Simulation summary

MgZr2Sn (I4/mmm), (100) surface, 6.5 Å film
functional: r2SCAN+D3(BJ)-ATM+SOC
surface energy: 1.6 J/m²

NaFeH$_3$ (P6$_3$/mmc, no. 194)
functional: r2SCAN-L
net moment: 0.4 μB per atom

Rb$_2$KCu$_3$As$_2$ (R$\bar{3}$m, no. 166)
functional: GGA-PBEsol
hole mass (harmonic mean over directions): 1.010 m_e
shear modulus (Hill average): 8.91 GPa
Young's modulus (Hill average): 23.91 GPa
elastic constant C11: 40.94 GPa
elastic constant C12: 12.94 GPa
elastic constant C13: 18.26 GPa

rhombohedral LiNbO$_3$ (R3c, no. 161), Zr dopant on a Li site (Zr$_{Li}$), 1 in 8
functional: GGA-PBEsol
theoretical gap between filled and empty levels: 0.000 eV